DFT results

Formula  Space group  Case  Theory  Remark  Result
CsNbO3  Amm2  -  DFT-PBE  without LO-TO splitting  highest phonon wavenumber at q = 0 (without LO–TO splitting) 851 cm^-1
MnPtCu  P3m1  -  PET-OMat-S (machine-learned potential)  not the ground state  average volume per atom 14.1 Å3/atom
CaCdF4  P4/mmm  -  GW (G0W0 from PBEsol)  -  computed smallest valence-to-conduction band gap at the same k-point 7.169 eV
ordered Sn0.75Ge0.25Se  -  two-dimensional crystal  DFT-PBE  doubtful  ionization energy 4.45 eV
ordered PbS0.5Se0.5  -  two-dimensional crystal  DFT-PBEsol  doubtful  hole conductivity effective mass (directional harmonic mean) 0.158 m_e
MnFeGe2  P21  +1.6% uniaxial strain along [100], other dimensions held  DFT-r2SCAN  -  magnetic moment 1.11 μ_B/atom
ScInSi2O7  C2  +0.75% shear strain between [010] and [001]  DFT-PBEsol  -  computed smallest valence-to-conduction band gap at the same k-point 3.589 eV
ordered MoS1.5Te0.5  P3m1  +1.5% uniaxial strain along [0001]  PET-OMAD-S+D3(BJ) (machine-learned potential)  -  average volume per atom 17.9 Å3/atom
ordered Sn0.375Si0.125Ge0.5  P3m1  +3% uniaxial strain along [0001]  DFT-PBE  -  a-axis length 4.231 angstrom; c 14.63 angstrom; volumetric mass density 4.942 g/cc; mean nearest-neighbour distance 2.609 angstrom; min. Sn–1NN distance 2.648 angstrom; longest center-to-vertex distance in the Sn coordination polyhedron 2.793 angstrom
ThNi5  P6/mmm  -  PET-OMat-S (machine-learned potential)  -  B_0 159 GPa
Pb3STe2  I4/mmm  -  DFT (LDA)  doubtful: the gap is so narrow that the bands may be inverted  electron effective mass m* 0.14 m_e
ScAl5N6  C2/m  -  PET-OMat-S+D3(BJ) (machine-learned potential)  -  average volume per atom 8.7 Å3/atom